{"compound": "underdense amorphous InGaZnO4 of density 5.53 g/cm³", "system": "Ga atom (bonded to 4 O; to 5 O without the defect; 2.46 Å from the defect) at an O vacancy holding one H (charge +1; as H on metal; the missing O was bonded to 3 Ga and 1 Zn; nearest metals Ga at 2.1 Å, Zn at 2.2 Å, Ga at 2.4 Å, Ga at 2.5 Å and Ga at 3.1 Å)", "method": "HSE06 on r²SCAN geometries", "remark": "such values missed their lab check; a learned potential made the glass; the structure isn't a minimum in HSE06", "⁷¹Ga quadrupole coupling C_Q (eQV_zz/h) [MHz]": 12.9}